Computed values

r2SCAN+rVV10 predicts that the etch step SF4(g) → F (on 1 Si) + SF3 (on 1 Si) (SF4 breaking its S-F bond) on bare Si(100), with buckled dimers (p(2×2)) (1.18 nm² cell) (remark: its k-points omit Γ, so the gap may be too wide) has an energy of the highest occupied state of the initial slab, referenced to vacuum of -5.35 eV and a vacuum-aligned LUMO level of the starting slab of -4.90 eV.

r2SCAN+rVV10 predicts that a full inhibitor layer of methoxytrimethylsilane (bound by SiMe3(OMe) + H* → SiC3H9* + CH4O) on methyl-terminated amorphous SiO2 with residual OH (2.8 Si-CH3 and 1.4 OH per nm²), a model of SiOCH (surface cell area 1.45 nm², 0.7 molecules nm⁻²) (remark: another form might fill its gaps; one patch of a glass that a learned potential made; the slab may have a lower form; this layer may not form) has a vacuum-aligned highest occupied level of the slab of -7.04 eV and an energy of the slab's lowest empty electronic level with the vacuum level at zero of -1.19 eV.

r2SCAN+rVV10 gives Ge(111):H, one H on each top Ge atom, after substituting I for 7.2 H per nm² (1.25 nm² slab cell) (remark: this method missed its lab check on level shifts) a highest occupied energy level of the slab with respect to vacuum of -4.92 eV and a lowest empty electronic level of the slab, measured from vacuum of -4.49 eV.